compound	symmetry	method	lowest optical phonon at the zone centre (negative if imaginary) [cm⁻¹]
CaLaAuIn	No. 216	SOGGA	46.19